Simulation summary

Mg2CdZnO4 [P-4m2, #115] / r²SCAN / formation energy: -2.11 eV per atom